Simulation summary

According to rev-vdW-DF2//r2SCAN+rVV10, the ligand transfer F* + Si(CH3)3(OCH3) → OCH3* + SiF(CH3)3, which hands OCH3 to a top Al atom (originally bonded to 3 O and 3 F) on fluorinated (0001)-oriented alpha-phase Al2O3, fluorine areal density 15.3×10¹⁴ cm⁻² (1.37 nm² slab cell) (remark: not checked against measurements) has an adsorption energy before reaction (negative if bound) of -0.35 eV and a reaction energy (from the separated reactants to the separated products, in the surface's lowest form found) of -0.38 eV. At the HSE06-D3(BJ)//r2SCAN+rVV10 with a ωB97M-V cluster correction level, the reaction SiH3Cl(g) → SiH2Cl* + H* (dissociative adsorption; SiH2Cl goes to the Ge atom and H to the Sn atom) at the two atoms of one dimer (bare Ge and bare Sn) on otherwise H-terminated Ge(001)-(2×1) (in-plane supercell area 2.56 nm²) (remark: not checked against measurements) shows an adsorption energy before reaction (negative if bound) of -0.60 eV and a reaction energy (from the separated reactants to the product) of -1.52 eV. According to HSE06-D3(BJ)//r2SCAN+rVV10, the reaction Si-H* + ZnEt2 → Si-ZnEt* + C2H6 (ligand exchange on a hydrogen-ended surface) on H-saturated 4H-SiC(0001) surface, one H per top Si (A_cell = 0.98 nm²) (remark: not checked against measurements; on the hexagonally stacked one of this polytype's two terraces) has an adsorption energy before reaction (negative if bound) of -0.55 eV, a reaction energy (from the separated reactants to the separated products) of -1.01 eV, a reaction energy (from the separated reactants to the adsorbed products, before desorption) of -1.26 eV and a desorption energy of the gaseous product of 0.25 eV. At the ωB97M-V//r2SCAN+rVV10 level, the reaction O-Mn(EtCp)* + H2 → O-MnH* + EtCpH (co-reactant's ligand exchange; following O-H* + Mn(EtCp)2 → O-Mn(EtCp)* + EtCpH; the grafted Mn is bonded to one O and one OH of the surface) on hydroxylated (101) surface of α-cristobalite SiO2, 4.9 OH nm⁻², all single silanols (in-plane supercell area 1.63 nm²) (remark: not checked against measurements) shows an adsorption energy before reaction (negative if bound) of -0.08 eV, a reaction energy (from the separated reactants to the separated products) of 1.26 eV, a reaction energy (from the separated reactants to the adsorbed products, before desorption) of 0.35 eV and a desorption energy of the gaseous product of 0.92 eV. At the HSE06-D3(BJ)//r2SCAN+rVV10 with a ωB97M-V cluster correction level, the etch step (*Ge)GeCl3 + H(g) → *Ge• + GeHCl3(g) (H• breaking the last Ge-Ge back bond) on (111) surface of germanium with one H atop every top-layer Ge atom (1.25 nm² slab cell) (remark: not checked against measurements) shows an adsorption energy before reaction (negative if bound) of 0.05 eV. According to r2SCAN+rVV10, the reaction Al(CH3)3(g) + H* → Al(CH3)2* + CH4(g) (exchange with a surface group; the molecule's C atom bonds to the surface group's H atom, and the rest of the molecule stays on the surface) at a surface In atom on InN(0001) surface with hydrogen adatoms (3/4 ML H, 1.30 nm² supercell) (remark: not checked against measurements; a carrier lies partly on the slab's underside) has an adsorption energy before reaction (negative if bound) of -1.21 eV. According to HSE06-D3(BJ)//r2SCAN+rVV10 with a ωB97M-V cluster correction, the etch step (*Si)2(*SiH)SiI + HI(g) → (*Si)(*SiH)SiI2 + *SiH (HI breaking the Si-Si back bond) on H/Si(100)-(2×1) with H-Si-Si-H dimers (A_cell = 1.18 nm²) (remark: not checked against measurements) has an adsorption energy before reaction (negative if bound) of -0.19 eV and a reaction energy (from the separated reactants to the product) of 1.05 eV. At the HSE06-D3(BJ)//r2SCAN+rVV10 level, the ligand transfer F* + B(CH3)3 → CH3* + BF(CH3)2, which hands CH3 to a top Al atom (originally bonded to 4 F and 2 O) on glassy AlOF (1.39 nm² slab cell) (remark: not checked against measurements; one site of one small amorphous model; the starting site has a lower form) shows an adsorption energy before reaction (negative if bound) of -0.45 eV, a reaction energy (from the separated reactants to the separated products) of 0.58 eV and a reaction energy (from the separated reactants to the adsorbed products, before desorption) of 0.94 eV. According to rev-vdW-DF2//r2SCAN+rVV10, the reaction N-H* + Sb(OEt)3 → N-Sb(OEt)2* + EtOH (first ligand exchange) on β-Si3N4(0001) terminated with 6.0 NH2 and 6.0 NH groups per nm² (in-plane supercell area 1.50 nm²) (remark: not checked against measurements) has an adsorption energy before reaction (negative if bound) of -0.86 eV, a reaction energy (from the separated reactants to the separated products) of -0.19 eV, a reaction energy (from the separated reactants to the adsorbed products, before desorption) of -0.71 eV and a desorption energy of the gaseous product of 0.51 eV. At the ωB97M-V//r2SCAN+rVV10 level, the ligand transfer F* + SiCl4 → Cl* + SiFCl3, which hands Cl to a top Al atom (originally bonded to 5 F; already with 1 Cl in place of as many F) on α-AlF3(01-12), 5c site (1.92 nm² slab cell) (remark: not checked against measurements) shows an adsorption energy before reaction (negative if bound) of -0.69 eV. According to RPBE//r2SCAN+rVV10, the reaction H2O(g) + H* → OH* + H2(g) (exchange with a surface group; the molecule's H atom bonds to the surface group's H atom, and the rest of the molecule stays on the surface) at a surface Al atom on AlN(0001) surface with hydrogen adatoms (3/4 ML H, 1.00 nm² supercell) (remark: not checked against measurements) has an adsorption energy before reaction (negative if bound) of -1.48 eV, a reaction energy (from the separated reactants to the separated products) of -1.35 eV, a reaction energy (from the separated reactants to the adsorbed products, before desorption) of -1.14 eV and a desorption energy of the gaseous product of -0.20 eV. At the RPBE//r2SCAN+rVV10 level, the reaction O-H* + InCl3 → O-InCl2* + HCl (first ligand exchange) on amorphous InGaZnO4 with 6.9 OH per nm² (1.16 nm² cell) (remark: not checked against measurements; a more strongly bound state lies off this path; one patch of a glass that a learned potential made; the gas binds more strongly elsewhere, from where a barrier would be higher) shows an adsorption energy before reaction (negative if bound) of -0.64 eV. At the ωB97M-V//r2SCAN+rVV10 level, the reaction O-H* + Cu(acac)2 → O-Cu(acac)* + Hacac (first ligand exchange) on hydroxylated (-111) surface of monoclinic HfO2, bearing 2.3 terminal and 2.3 bridging OH groups per square nanometre (in-plane supercell area 1.31 nm²) (remark: not checked against measurements) shows an adsorption energy before reaction (negative if bound) of -2.63 eV, a reaction energy (from the separated reactants to the separated products) of -0.53 eV, a reaction energy (from the separated reactants to the separated products, at the best site found) of -0.75 eV, a reaction energy (from the separated reactants to the adsorbed products, before desorption) of -1.49 eV and a desorption energy of the gaseous product of 0.97 eV. At the rev-vdW-DF2//r2SCAN+rVV10 level, the reaction N2H4 → NHNH2* + H* (dissociative adsorption) on clean tantalum (110) surface (in-plane supercell area 1.23 nm²) (remark: not checked against measurements) shows an adsorption energy before reaction (negative if bound) of -1.64 eV and a reaction energy (from the separated reactants to the product) of -3.43 eV. At the rev-vdW-DF2//r2SCAN+rVV10 level, the etch step PF3(g) → F (on 1 Ga) + PF2 (on 1 Ga and 1 N), with the surface's Ga-N formed, and Ga-N parted (PF3 breaking its P-F bond) on bare (10-10)-oriented GaN substrate (A_cell = 0.99 nm²) (remark: not checked against measurements; the adsorbed state is a chemically bound adduct; the path starts from an adduct) shows an adsorption energy before reaction (negative if bound) of -0.49 eV. According to HSE06-D3(BJ)//r2SCAN+rVV10, the ligand transfer F* + HCl → Cl* + HF, which hands Cl to a top Sn atom (originally bonded to 6 F) on SnF4 surface with (001) orientation (1.65 nm² slab cell) (remark: not checked against measurements) has an adsorption energy before reaction (negative if bound) of -0.21 eV and a reaction energy (from the separated reactants to the separated products) of -0.43 eV. At the HSE06-D3(BJ)//r2SCAN+rVV10 level, the reaction O-H* + InMe2(dmp) → O-InMe2* + NMe2Pr (first ligand exchange; dmp = 3-dimethylaminopropyl) on hydroxylated bixbyite In2O3(111), with 3.4 bridging OH per nm² (1.78 nm² cell) (remark: not checked against measurements; a bond of the adsorbed molecule has already changed) shows an adsorption energy before reaction (negative if bound) of -1.34 eV. At the ωB97M-V//r2SCAN+rVV10 level, the ligand transfer F* + Al(C2H5)3 → C2H5* + AlF(C2H5)2, which hands C2H5 to a top Ga atom (originally bonded to 5 F) on fivefold-coordinated site on GaF3(01-12) (2.01 nm² slab cell) (remark: not checked against measurements) shows an adsorption energy before reaction (negative if bound) of -2.77 eV, a reaction energy (from the separated reactants to the separated products) of -0.66 eV, a reaction energy (from the separated reactants to the adsorbed products, before desorption) of -2.81 eV, a desorption energy of the gaseous product of 2.14 eV and a reaction energy (from the separated reactants to the separated products, in the surface's lowest form found) of -0.83 eV.